Computed values

ordered Ba0.5Ca0.5ZnGe (Imm2) was studied in r2SCAN meta-GGA, where its formation energy equals -0.57 eV per atom. AgGaGeSe4 (I-4) was studied in WC, where its formation energy equals -0.35 eV per atom. Mn9CoPt2 (P-3m1) was studied in TM (remark: not the ground state; doubtful: it includes the strain energy of another functional's geometry), where its formation energy equals 0.01 eV per atom. Within r2SCAN meta-GGA, GaAl2As2Sb (P3m1) is found to have a formation energy of -0.42 eV per atom. SrZrTeO6 (P312) was studied in GGA-PBEsol, where its formation energy equals -2.39 eV per atom. Within HSE06 hybrid DFT, TaMoCN (R3m) is found to have a formation energy of -0.48 eV per atom. LaHTe2 (P21/m) was studied in r²SCAN+D3(BJ), where its formation energy equals -1.08 eV per atom. Within HSE06 hybrid DFT, Ca2RhAl3 (R-3m) (remark: doubtful: it includes the strain energy of another functional's geometry) is found to have a formation energy of -0.56 eV per atom. ordered In0.75Al0.25As0.5P0.5 (Fmm2) was studied in PET-OMAD-S (machine-learned potential), where its formation energy equals -0.27 eV per atom. BaSrMg2 (P4/mmm) was studied in PET-OMAD-S (machine-learned potential), where its formation energy equals -0.04 eV per atom. Within GGA-PBEsol, AuZn2Al (I-4m2) is found to have a formation energy of -0.13 eV per atom. Within HSE06 hybrid DFT, Fr2Li3Cl5 (C2/m) is found to have a formation energy of -1.97 eV per atom. In2GaSb3 (P3m1) was studied in GGA-PBEsol, where its formation energy equals -0.07 eV per atom. PbSbNO2 (Ima2) was studied in mBEEF, where its formation energy equals -0.60 eV per atom. Within r2SCAN meta-GGA, ordered Rb0.5Na0.5GaSi (P4mm) is found to have a formation energy of -0.05 eV per atom. RuCoGa2 (P4/mmm) was studied in HSE06 hybrid DFT, where its formation energy equals -0.30 eV per atom.